Calculated properties

According to DFT-r2SCAN, In1 Pd2 Sn1 Sr1 in P4/nmm, no. 129 has a worst-axis resistivity scaling figure of merit ρ0 × λ of 19.8 ×10⁻¹⁶ Ω m².
At the DFT-r2SCAN level, RhAl6Si2 in P-62m shows a worst-axis resistivity scaling figure of merit ρ0 × λ of 27.1 ×10⁻¹⁶ Ω m².